At the PBEsol level, Mn2NiPd [P4/mmm] shows a formation energy referenced to the P4/mmm phases of MnPd and MnNi of 49.81 meV atom⁻¹.